When GaCu2BTe3Se in No. 1 is calculated with r2SCAN meta-GGA, the electron band mass is 0.23 m₀.
We ran r2SCAN meta-GGA on Ca2Zn2SeS3 in C2 and found that its electron band mass is 0.28 m₀.
When AlIn2AgF6 in No. 225 is calculated with DFT (PBEsol), the electron band mass is 0.51 m₀.
We ran SOGGA on GaAl2BN4 in I-4 and found that its electron band mass is 0.46 m₀.